Computed values

- YNi2Ge (P6_3/mmc): SCAN+rVV10 (remark: doubtful: it includes the strain energy of another functional's geometry) ΔEf -0.68 eV/atom
- Hg2Zn2SeTe3 (P3m1): PET-OMat-S (machine-learned potential) ΔEf -0.31 eV/atom